HSE gives Al<sub>6</sub>GaBAs<sub>8</sub> (space group P3m1) (remark: doubtful: it includes the strain energy of another functional's geometry) a formation energy referenced to the P3m1 phases of Al<sub>3</sub>GaAs<sub>4</sub> and Al<sub>3</sub>BAs<sub>4</sub> of 9.899 meV/atom.